crystal	case	functional	remark	core-level C 1s binding energy (from the vacuum level of the adsorbate-free surface, calibrated to one measured line) [eV]
amorphous SiO2 with 4.1 OH per nm²	C atom (in C4H8O; bonded to H, O and C, and to O of the surface) of reacted butanal (inserted into a surface Si-O bond), coverage 0.69 per nm²	PBEsol ΔSCF on r²SCAN+rVV10 geometries	its lab check passed, but had no case like this; one small patch, and a learned potential made the glass; the surface is metastable, as it has a lower form; other products may be lower	293.91